Simulation summary

formula	system	theory	remark	Bader partial charge on the hafnium atom [e]	total Bader charge of the ligands [e]	Δz(Hf), outward positive [angstrom]	shortest hafnium–surface bond length [angstrom]	CN of Hf to the surface (remaining bonds, excluding ligands)
amorphous HfO₂ with 6.7 F/nm²	top Hf atom (originally bonded to 5 F and 1 O) carrying 1 OCH3 (the surface has 1 F fewer), 1.19 nm² cell	r²SCAN+rVV10	one patch of a glass that a learned potential made; the surface is metastable, as it has a lower form	2.79	-0.65	0.02	1.97	4